DFT results

Q: What does r²SCAN give for NaCo2As2 (I4/mmm, #139)?
A: The resistivity at 300 K of a square wire 8 nm wide in r2SCAN is 45.4 μΩ cm.

Task: estimate the r²SCAN result for hexagonal intermetallic Ni$_{3}$ZnInGa (P$\bar{6}$m2).
Answer: resistivity at 300 K of a square wire 8 nm wide in r2SCAN 10.4 μΩ cm

Task: estimate the r²SCAN result for trigonal intermetallic TiNb$_{2}$ (P$\bar{3}$m1).
Answer: resistivity at 300 K of a square wire 8 nm wide in r2SCAN 43.9 μΩ cm

Task: estimate the r²SCAN result for orthorhombic AgPt$_{9}$CsGeSb$_{2}$ (Amm2).
Answer: resistivity at 300 K of a square wire 8 nm wide in r2SCAN 36.0 μΩ cm